Computed values

| Formula | System | Theory | Remark | Energy measured from the phase-separated perovskites 0.625 SrTiO3 + 0.375 NdAlO3 [meV per formula unit] |
|---|---|---|---|---|
| 8-formula-unit SrTiO3 perovskite supercell with 3 Nd substituted for Sr and 3 Al for Ti | disorder modeled by one quasirandom supercell at zero stress | LDA | not checked against measurements | 58.7 |